Simulation summary

aqueous cleavage of the Ge-Ge bond of Ge(GeH3)2(OH)-GeH3 (a cluster model of germanium) by HF with H3O⁺, 3 further explicit waters, etchant at 1 mol/L, its parts already together, associative path by ωB97M-V/C-PCM//B3LYP-D4 (remark: this method missed its lab check; the change with temperature is unreliable; ωB97M-V's barriers for Ge and SiGe are far above those from measured etch rates) => log10 of the pseudo-first-order Eyring rate constant per bond in s⁻¹ at 80 °C and 1 mol/L preassociated etchant -13.8
the aqueous cleavage of the Si-O bond of Si(CH3)2(OH)-OSi(OH)3 (a cluster model of a low-k organosilicate) by water (helped by NH3), 3 further explicit waters, etchant at 1 mol/L, associative path by LC-ωPBE-D3(BJ)/SMD//B3LYP-D4 (remark: this method missed its lab check; the change with temperature is unreliable) => per-bond log10 TST rate (rate in s⁻¹) for 1 M etchant at T = 80 °C -2.5
Ge-H oxidation of GeH(GeH3)(OH)-H (Ge cluster model) by H2O2(aq), 3 further explicit waters, etchant at 1 mol/L, multistep oxidation by r²SCAN-D4/SMD//B3LYP-D4 (remark: this method missed its lab check; the change with temperature is unreliable; ωB97M-V's barriers for Ge and SiGe are far above those from measured etch rates) => per-bond log10 TST rate (rate in s⁻¹) for 1 M etchant at T = 80 °C -5.6
acid-promoted Ga-O bond hydrolysis of Ga(OH)2(H2O)-OSi(OH)3 by H3O⁺ in aqueous solution (cluster model of Ga silicate), 3 further explicit waters, etchant at 1 mol/L, hydrolysis by ωB97M-V/C-PCM//B3LYP-D4 (remark: this method missed its lab check; the change with temperature is unreliable; the metal has fewer neighbors than in many solids, so may react far more easily than its film; the metal may hold too few waters; ωB97M-V's barriers on metals are below measured ones; forms with a further bridge, which can be much lower, were left out) => per-bond log10 TST rate (rate in s⁻¹) for 1 M etchant at T = 80 °C 6.1
aqueous-phase reaction of H2O2 with the aluminum silicate model cluster Al(OH)2(H2O)–OSi(OH)3 that breaks the Al–O bond but preserves the O–O bond, 3 further explicit waters, etchant at 1 mol/L, a path on which the metal first binds the new group by DLPNO-CCSD(T)/CBS//B3LYP-D4 plus ωB97M-V/SMD solvation (remark: this method missed its lab check; the change with temperature is unreliable; the metal has fewer neighbors than in many solids, so may react far more easily than its film; the metal may hold too few waters; ωB97M-V's barriers on metals are below measured ones; forms with a further bridge, which can be much lower, were left out) => per-bond log10 TST rate (rate in s⁻¹) for 1 M etchant at T = 80 °C 3.8
aqueous reaction of water with the HfO2 model cluster Hf(OH)3-OHf(OH)3 that breaks the Hf–O bond, 2 further explicit waters, in pure water, hydrolysis by ωB97M-V/C-PCM//B3LYP-D4 (remark: this method missed its lab check; the change with temperature is unreliable; the metal has fewer neighbors than in many solids, so may react far more easily than its film; the metal may hold too few waters; ωB97M-V's barriers on metals are below measured ones; forms with a further bridge, which can be much lower, were left out) => log₁₀(k_TST/s⁻¹) per bond (pure H₂O, 80 °C) 2.0, log₁₀(k_TST/s⁻¹) per bond (pure H₂O, 160 °C) 3.9
the aqueous cleavage of the In-N bond of In(OH)2(H2O)-NHIn(OH)2(H2O) (a cluster model of InN) by HF, 3 further explicit waters, etchant at 1 mol/L, a path on which the metal first binds the new group by r²SCAN-D4/SMD//B3LYP-D4 (remark: this method missed its lab check; the change with temperature is unreliable; the metal has fewer neighbors than in many solids, so may react far more easily than its film; the metal may hold too few waters; ωB97M-V's barriers on metals are below measured ones; forms with a further bridge, which can be much lower, were left out) => per-bond log10 TST rate (rate in s⁻¹) for 1 M etchant at T = 80 °C 4.8
rupture of the Si–N linkage of the SiF2-NH moiety in a ring-shaped silicon nitride model cluster, SiF2NH(SiH2NH)3, by the OH⁻ ion in water, 3 further explicit waters, etchant at 1 mol/L, associative path by LC-ωPBE-D3(BJ)/SMD//B3LYP-D4 (remark: this method missed its lab check; the change with temperature is unreliable; ωB97M-V's Si-N barriers are far below those from measured etch rates) => per-bond log10 TST rate (rate in s⁻¹) for 1 M etchant at T = 80 °C 3.7
the aqueous cleavage of the Al-O bond of AlCl2(H2O)-OAl(OH)2(H2O) (a cluster model of Al2O3) by HCl, 3 further explicit waters, etchant at 1 mol/L, its parts already together, a path on which the metal first binds the new group by PBE0-D3(BJ)/SMD//B3LYP-D4 (remark: this method missed its lab check; the change with temperature is unreliable; the metal has fewer neighbors than in many solids, so may react far more easily than its film; the metal may hold too few waters; ωB97M-V's barriers on metals are below measured ones; forms with a further bridge, which can be much lower, were left out) => log10 of the pseudo-first-order Eyring rate constant per bond in s⁻¹ at 80 °C and 1 mol/L preassociated etchant 2.8
Si–O bond cleavage in Si(OSiH3)F2-OSiH3 (a cluster model of SiO2) by OH⁻ in aqueous solution, no further explicit waters, etchant at 1 mol/L, associative path by PBE0-D3(BJ)/SMD//B3LYP-D4 (remark: this method missed its lab check; the change with temperature is unreliable; with so few waters the barrier may be far off) => per-bond log10 TST rate (rate in s⁻¹) for 1 M etchant at T = 80 °C 2.8
hydrolytic cleavage of the indium–arsenic bond of the InAs model compound In(OH)2(H2O)-AsH2 by H3O⁺ in aqueous acid, 3 further explicit waters, etchant at 1 mol/L, hydrolysis by LC-ωPBE-D3(BJ)/SMD//B3LYP-D4 (remark: this method missed its lab check; the change with temperature is unreliable; the metal has fewer neighbors than in many solids, so may react far more easily than its film; the metal may hold too few waters; ωB97M-V's barriers on metals are below measured ones) => per-bond log10 TST rate (rate in s⁻¹) for 1 M etchant at T = 80 °C 1.0
hydrolytic cleavage of the gallium–oxygen bond of the Ga2O3 model compound Ga(OH)2(H2O)-OGa(OH)2(H2O) by H3O⁺ in aqueous acid, 3 further explicit waters, etchant at 1 mol/L, hydrolysis by r²SCAN-D4/SMD//B3LYP-D4 (remark: this method missed its lab check; the change with temperature is unreliable; the metal has fewer neighbors than in many solids, so may react far more easily than its film; the metal may hold too few waters; ωB97M-V's barriers on metals are below measured ones; forms with a further bridge, which can be much lower, were left out) => per-bond log10 TST rate (rate in s⁻¹) for 1 M etchant at T = 160 °C 8.1
aqueous reaction Si(OH)F2-OH + H2F3⁻ (Si–O bond scission), 3 further explicit waters, etchant at 1 mol/L, associative path by LC-ωPBE-D3(BJ)/SMD//B3LYP-D4 (remark: this method missed its lab check; the change with temperature is unreliable) => per-bond log10 TST rate (rate in s⁻¹) for 1 M etchant at T = 80 °C 6.4
the aqueous oxidation of the Si-Ge bond of SiH(GeH3)(OH)-GeH3 (a cluster model of SiGe) by H2SO5, 3 further explicit waters, etchant at 1 mol/L, its parts already together, multistep oxidation by PBE0-D3(BJ)/SMD//B3LYP-D4 (remark: this method missed its lab check; the change with temperature is unreliable; ωB97M-V's barriers for Ge and SiGe are far above those from measured etch rates) => log10 of the pseudo-first-order Eyring rate constant per bond in s⁻¹ at 80 °C and 1 mol/L preassociated etchant -0.1, log10 of the pseudo-first-order Eyring rate constant per bond in s⁻¹ at 130 °C and 1 mol/L preassociated etchant 0.4
cleavage of the Ti–O bond by aqueous F⁻ in the Ti(OH)3-OTi(OH)3 cluster model of TiO2, no further explicit waters, etchant at 1 mol/L, a path on which the metal first binds the new group by ωB97M-V/C-PCM//B3LYP-D4 (remark: this method missed its lab check; the change with temperature is unreliable; the metal has fewer neighbors than in many solids, so may react far more easily than its film; the metal may hold too few waters; with so few waters the barrier may be far off; ωB97M-V's barriers on metals are below measured ones; forms with a further bridge, which can be much lower, were left out) => per-bond log10 TST rate (rate in s⁻¹) for 1 M etchant at T = 80 °C 5.6
NH3-aided aqueous reaction of water with the SiCN model cluster Si(CH3)2(NH2)-NHSiH3 that breaks the Si–N bond, 3 further explicit waters, etchant at 1 mol/L, associative path by r²SCAN-D4/SMD//B3LYP-D4 (remark: this method missed its lab check; the change with temperature is unreliable; ωB97M-V's Si-N barriers are far below those from measured etch rates) => per-bond log10 TST rate (rate in s⁻¹) for 1 M etchant at T = 80 °C -0.5
wet-etch step in which HF and H3O⁺ in water jointly break the Ga-N bond of the GaN cluster model Ga(OH)F(H2O)-NHGa(OH)2(H2O), 3 further explicit waters, etchant at 1 mol/L, its parts already together, a path on which the metal first binds the new group by r²SCAN-D4/SMD//B3LYP-D4 (remark: this method missed its lab check; the change with temperature is unreliable; the metal has fewer neighbors than in many solids, so may react far more easily than its film; the metal may hold too few waters; ωB97M-V's barriers on metals are below measured ones; forms with a further bridge, which can be much lower, were left out) => log10 of the pseudo-first-order Eyring rate constant per bond in s⁻¹ at 80 °C and 1 mol/L preassociated etchant 1.9
aqueous oxidation of the Ge-Si bond of Ge(OH)2-Si on an edge of a ten-atom cage cut from silicon and capped with H, as on a (100) face, with Si elsewhere (a cluster model of SiGe) by peracetic acid, 3 further explicit waters, etchant at 1 mol/L, multistep oxidation by ωB97M-V/C-PCM//B3LYP-D4 (remark: this method missed its lab check; the change with temperature is unreliable; ωB97M-V's barriers for Ge and SiGe are far above those from measured etch rates) => per-bond log10 TST rate (rate in s⁻¹) for 1 M etchant at T = 80 °C -4.2
Ge(OH)3-GeH3 + F⁻ + NH4⁺ in water, Ge-Ge bond cleavage (cluster model of germanium), 3 further explicit waters, etchant at 1 mol/L, its parts already together, associative path by LC-ωPBE-D3(BJ)/SMD//B3LYP-D4 (remark: this method missed its lab check; the change with temperature is unreliable; ωB97M-V's barriers for Ge and SiGe are far above those from measured etch rates) => log10 of the pseudo-first-order Eyring rate constant per bond in s⁻¹ at 80 °C and 1 mol/L preassociated etchant -10.5
the aqueous cleavage of the In-P bond of In(OH)2(H2O)-PH2 (a cluster model of InP) by acid hydrolysis with H3O⁺, 3 further explicit waters, etchant at 1 mol/L, hydrolysis by DLPNO-CCSD(T)/CBS//B3LYP-D4 plus ωB97M-V/SMD solvation (remark: this method missed its lab check; the change with temperature is unreliable; the metal has fewer neighbors than in many solids, so may react far more easily than its film; the metal may hold too few waters; ωB97M-V's barriers on metals are below measured ones) => per-bond log10 TST rate (rate in s⁻¹) for 1 M etchant at T = 80 °C -0.5, per-bond log10 TST rate (rate in s⁻¹) for 1 M etchant at T = 160 °C 2.1
the aqueous cleavage of the Si-O bond of Si(OH)3-OH by F⁻, no further explicit waters, etchant at 1 mol/L, associative path by PBE0-D3(BJ)/SMD//B3LYP-D4 (remark: this method missed its lab check; the change with temperature is unreliable; with so few waters the barrier may be far off) => per-bond log10 TST rate (rate in s⁻¹) for 1 M etchant at T = 80 °C 4.0
Ta-O scission by HO2⁻(aq) (no O-O scission in the anion, Ta2O5 modeled as the cluster TaO(OH)2-OTaO(OH)2), 3 further explicit waters, etchant at 1 mol/L, a path on which the metal first binds the new group by ωB97M-V/C-PCM//B3LYP-D4 (remark: this method missed its lab check; the change with temperature is unreliable; the metal has fewer neighbors than in many solids, so may react far more easily than its film; the metal may hold too few waters; ωB97M-V's barriers on metals are below measured ones; forms with a further bridge, which can be much lower, were left out) => per-bond log10 TST rate (rate in s⁻¹) for 1 M etchant at T = 80 °C 0.8
the aqueous cleavage of the Si-Si bond of SiF2-Si on an edge of a ten-atom cage cut from silicon and capped with H, as on a (100) face (a cluster model of silicon) by HF2⁻ with NH4⁺, 3 further explicit waters, etchant at 1 mol/L, its parts already together, associative path by LC-ωPBE-D3(BJ)/SMD//B3LYP-D4 (remark: this method missed its lab check; the change with temperature is unreliable) => log10 of the pseudo-first-order Eyring rate constant per bond in s⁻¹ at 80 °C and 1 mol/L preassociated etchant 0.1
aqueous-phase HF attack cleaving the Zr–N linkage of the Zr(OH)3-NHZr(OH)3 cluster representing an oxidized zirconium nitride surface, 3 further explicit waters, etchant at 1 mol/L, a path on which the metal first binds the new group by PBE0-D3(BJ)/SMD//B3LYP-D4 (remark: this method missed its lab check; the metal has fewer neighbors than in many solids, so may react far more easily than its film; the metal may hold too few waters; ωB97M-V's barriers on metals are below measured ones; forms with a further bridge, which can be much lower, were left out) => per-bond log10 TST rate (rate in s⁻¹) for 1 M etchant at T = 25 °C 4.3